According to LDA, CoMo₂ (Fm3̄m) (under 5 GPa pressure) has a density of states within about 0.2 eV of the Fermi energy of 1.329 states/eV per atom and an avg. Fermi velocity v_F of 3.313 10⁵ m/s.
According to LDA, SnGe3 (R3m) has a density of states within about 0.2 eV of the Fermi energy of 0.076 states/eV per atom.